DFT results

At the LAK on r²SCAN geometries level, a Zn atom (bonded to 4 O; 3.59 Å from the defect) at an O vacancy (charge +2; the missing O was bonded to 2 Ga and 1 Zn; nearest metals Ga at 2.5 Å, Zn at 2.7 Å, Ga at 2.7 Å, Ga at 2.9 Å and Ga at 3.1 Å) in amorphous In-Ga-Zn oxide (In:Ga:Zn = 1:2:1) (remark: such values missed their lab check; a learned potential made the glass) shows a ⁶⁷Zn NMR quadrupolar coupling parameter C_Q of -36.1 MHz.
According to DFT (r2SCAN), a Zn atom (bonded to 4 O; 3.37 Å from the defect) at an O vacancy with one H 2.1 Å away (charge -1; as H on metal; the missing O was bonded to 1 Ga and 2 Zn; the metals nearest to the vacant site are Ga at 1.5 Å, Zn at 1.6 Å, Zn at 1.9 Å, Ga at 3.3 Å and Zn at 3.4 Å) in amorphous multicomponent oxide with In, Ga and Zn cations in a mole ratio of 1:1:4 (remark: such values missed their lab check; a learned potential made the glass; it may ionize in a larger cell; metals trap two of the electrons, and in HSE06 such forms are almost never as stable as charge +1) has a ⁶⁷Zn NMR quadrupolar coupling parameter C_Q of 25.3 MHz and an asymmetry parameter η of the electric field gradient tensor of 0.76.
According to HSE06 on r²SCAN geometries, a Zn atom (bonded to 4 O; 3.82 Å from the defect) at interstitial H (charge -1; as a hydroxyl; nearest metals Zn at 2.3 Å, Zn at 2.5 Å, Zn at 2.7 Å, In at 2.7 Å and In at 2.7 Å) in amorphous In-Zn oxide (In:Zn = 1:3) (remark: such values missed their lab check; a learned potential made the glass; it may ionize in a larger cell; metals trap two of the electrons, and in HSE06 such forms are almost never as stable as charge +1) has a ⁶⁷Zn NMR quadrupolar coupling parameter C_Q of 20.0 MHz.
According to HSE06 on r²SCAN geometries, a Zn atom (bonded to 4 O; 3.39 Å from the defect) at an O vacancy with one H 2.5 Å away (charge -1; as H on metal; the missing O was bonded to 1 In and 3 Zn; the metals nearest to the vacant site are In at 1.6 Å, Zn at 1.8 Å, Zn at 1.8 Å, Zn at 2.1 Å and In at 3.4 Å) in In-Zn-O in the amorphous phase (In:Zn at. ratio 1:2) (remark: such values missed their lab check; a learned potential made the glass; it may ionize in a larger cell; metals trap two of the electrons, and in HSE06 such forms are almost never as stable as charge +1) has a ⁶⁷Zn NMR quadrupolar coupling parameter C_Q of -10.3 MHz.
According to LAK on r²SCAN geometries, a Zn atom (bonded to 4 O; 2.71 Å from the defect) at an O vacancy (charge +2; the missing O was bonded to 5 Zn; nearest metals Zn at 2.3 Å, Zn at 2.3 Å, Zn at 2.4 Å, Zn at 2.6 Å and Zn at 2.7 Å) in Ga-Zn-O in the amorphous phase (Ga:Zn at. ratio 1:5) (remark: such values missed their lab check; a learned potential made the glass; includes a lasting rearrangement of the glass) has a ⁶⁷Zn NMR quadrupolar coupling parameter C_Q of 31.5 MHz.
According to HSE06 on r²SCAN geometries, a Zn atom (bonded to 4 O at 1.91 to 2.04 Å) (the lower in coupling of 2 such) in In-Zn-O in the amorphous phase (In:Zn at. ratio 1:5) (pristine structure from quench run 3) (remark: such values missed their lab check; a learned potential made the glass) has a ⁶⁷Zn NMR quadrupolar coupling parameter C_Q of 22.0 MHz.
According to DFT (r2SCAN), a Zn atom (bonded to 4 O; 2.83 Å from the defect) at an O vacancy (charge +2; the missing O was bonded to 3 In and 1 Zn; nearest metals In at 2.2 Å, Zn at 2.4 Å, In at 2.4 Å, In at 2.5 Å and Zn at 2.8 Å) in amorphous multicomponent oxide with In, Ga and Zn cations in a mole ratio of 2:1:3 (remark: such values missed their lab check; a learned potential made the glass) has a ⁶⁷Zn NMR quadrupolar coupling parameter C_Q of 21.7 MHz and an asymmetry parameter η of the electric field gradient tensor of 0.47.
According to HSE06 on r²SCAN geometries, a Zn atom (bonded to 4 O; 2.81 Å from the defect) at an O vacancy (charge +2; the missing O was bonded to 2 In, 1 Ga and 1 Zn; nearest metals In at 2.0 Å, Ga at 2.1 Å, In at 2.6 Å, Zn at 2.8 Å and Zn at 3.2 Å) in amorphous multicomponent oxide with In, Ga and Zn cations in a mole ratio of 3:1:2 (remark: such values missed their lab check; a learned potential made the glass; includes a lasting rearrangement of the glass) has a ⁶⁷Zn NMR quadrupolar coupling parameter C_Q of 37.4 MHz.
According to HSE06 on r²SCAN geometries, a Zn atom (bonded to 4 O; 3.96 Å from the defect) (the lower in coupling of 2 such) at an O vacancy holding one H (charge +1; as H on metal; the missing O was bonded to 3 Ga; nearest metals Ga at 1.9 Å, Ga at 2.4 Å, Ga at 2.8 Å, Zn at 2.9 Å and Zn at 3.4 Å) in amorphous Ga-Zn oxide (Ga:Zn = 1:1) (remark: such values missed their lab check; a learned potential made the glass) has a ⁶⁷Zn NMR quadrupolar coupling parameter C_Q of -17.6 MHz.
At the LAK on r²SCAN geometries level, a Zn atom (bonded to 4 O; 3.38 Å from the defect) (the higher in coupling of 2 such) at an O vacancy holding one H (charge +1; as H on metal; the missing O was bonded to 1 Ga and 2 Zn; nearest metals Ga at 1.8 Å, Zn at 1.9 Å, Zn at 2.4 Å, Zn at 3.3 Å and Zn at 3.4 Å) in Ga-Zn-O in the amorphous phase (Ga:Zn at. ratio 1:2) (remark: such values missed their lab check; a learned potential made the glass) shows a ⁶⁷Zn NMR quadrupolar coupling parameter C_Q of 33.2 MHz.
According to DFT (r2SCAN), a Zn atom (bonded to 4 O; 3.37 Å from the defect) at interstitial H (charge -1; as a hydroxyl; nearest metals Zn at 2.4 Å, Zn at 2.5 Å, Zn at 2.6 Å, Zn at 2.8 Å and In at 3.3 Å) in amorphous In-Zn oxide (In:Zn = 1:1) (remark: such values missed their lab check; a learned potential made the glass; it may ionize in a larger cell; metals trap two of the electrons, and in HSE06 such forms are almost never as stable as charge +1) has a ⁶⁷Zn NMR quadrupolar coupling parameter C_Q of 19.1 MHz and an asymmetry parameter η of the electric field gradient tensor of 0.76.
According to HSE06 on r²SCAN geometries, a Zn atom (bonded to 4 O at 1.95 to 2.00 Å) in amorphous multicomponent oxide with In, Ga and Zn cations in a mole ratio of 1:3:2 (pristine structure from quench run 8) (remark: such values missed their lab check; a learned potential made the glass) has a ⁶⁷Zn NMR quadrupolar coupling parameter C_Q of -17.1 MHz.
At the HSE06 on r²SCAN geometries level, a Zn atom (bonded to 4 O; 3.05 Å from the defect) at interstitial H (charge -1; as a hydroxyl; nearest metals Zn at 2.3 Å, Zn at 2.6 Å, In at 2.7 Å, In at 2.9 Å and In at 2.9 Å) in amorphous In-Ga-Zn oxide (In:Ga:Zn = 5:1:6) (remark: such values missed their lab check; a learned potential made the glass; it may ionize in a larger cell; metals trap two of the electrons, and in HSE06 such forms are almost never as stable as charge +1; includes a lasting rearrangement of the glass) shows a ⁶⁷Zn NMR quadrupolar coupling parameter C_Q of 20.0 MHz.
At the DFT (r2SCAN) level, a Zn atom (neighbours O at 1.93, 1.96, 2.17 and 2.38 Å; H at 1.66 Å; nearest metal In at 2.65 Å; 1.66 Å from the defect) at an O vacancy with one H 3.0 Å away (charge -1; as H on metal; the missing O was bonded to 1 In, 1 Ga and 1 Zn; the metals nearest to the vacant site are Zn at 1.6 Å, In at 2.0 Å, Ga at 2.5 Å, Zn at 3.1 Å and Zn at 3.5 Å) in InGaZnO4 quenched into the amorphous state at 270 K ps⁻¹ (remark: such values missed their lab check; a learned potential made the glass; it may ionize in a larger cell; metals trap two of the electrons, and in HSE06 such forms are almost never as stable as charge +1; includes a lasting rearrangement of the glass) shows a ⁶⁷Zn NMR quadrupolar coupling parameter C_Q of 43.6 MHz and an asymmetry parameter η of the electric field gradient tensor of 0.36.
According to LAK on r²SCAN geometries, a Zn atom (bonded to 4 O; 3.89 Å from the defect) at interstitial H (charge -1; as H on metal; nearest metals Zn at 1.7 Å, Zn at 1.8 Å, Zn at 1.9 Å, Zn at 2.4 Å and Ga at 3.1 Å) in amorphous multicomponent oxide with In, Ga and Zn cations in a mole ratio of 1:3:6 (remark: such values missed their lab check; a learned potential made the glass; usually not the lowest form at this charge; includes a lasting rearrangement of the glass) has a ⁶⁷Zn NMR quadrupolar coupling parameter C_Q of -16.2 MHz.
According to HSE06 on r²SCAN geometries, a Zn atom (bonded to 4 O; 3.48 Å from the defect) at an O vacancy holding one H (charge -1; as H on metal; the missing O was bonded to 3 Ga; nearest metals Ga at 1.2 Å, Ga at 1.8 Å, Ga at 2.8 Å, Ga at 2.9 Å and Zn at 3.5 Å) in amorphous Ga-Zn oxide (Ga:Zn = 2:1) (remark: such values missed their lab check; a learned potential made the glass; metals trap two of the electrons) has a ⁶⁷Zn NMR quadrupolar coupling parameter C_Q of 24.6 MHz.